GGA-PBEsol predicts that titanium hafnium nitride (TiHfN₂) in R3̄m has an E_f of -1.87 eV atom⁻¹.

optB88-vdW gives Sn₂Si₃C₃ in Pm (+1% biaxial strain in the (100) plane, other dimensions held) a calculated band gap of 0.00 eV.

r²SCAN gives zirconium aluminum gallium carbide (Zr₆Al₂GaC₃) in C2/m an E_f of -0.78 eV atom⁻¹.

r2SCAN+rVV10 predicts that tin titanium telluride (SnTi₂Te₆) in C2/m has an avg. NN distance at the Te site (3 neighbors) of 2.835 Å.

HSE gives Ba₃Br₂Cl₄ in Amm2 (remark: doubtful: it includes the strain energy of another functional's geometry) an enthalpy of mixing ΔH_mix from the P6̄2m end members BaBr₂ and BaCl₂ of 33.52 meV/atom.

DFT-LDA gives InGa2N3 in Imm2 (+2% biaxial strain in the (100) plane) a volume of 12.6 Å^3/atom.

optB88-vdW predicts that L10 MnPt has a magnetization M of 0.00 μ_B/atom.

optB86b-vdW predicts that LaY₄Cd intermetallic in P4/mmm has a DOS within ~0.2 eV of E_F of 1.460 states/eV per atom.

HSE gives AgZr₆Al intermetallic in P4/mmm a bulk elastic modulus of 101 GPa.

DFT-LDA gives Mg₂HfZn₆ intermetallic in P6/mmm a volume of 15.6 Å^3/atom.

GGA-PBEsol predicts that calcium palladium hydride (Ca₂PdH₄) in I4/mmm (remark: without LO-TO splitting) has a maximum zone-center phonon frequency (no LO-TO splitting) of 1770 cm⁻¹.

mBEEF predicts that tin mercury zinc sulfide (SnHg₂ZnS₄) in I4̄2m has an E_f of -0.31 eV atom⁻¹.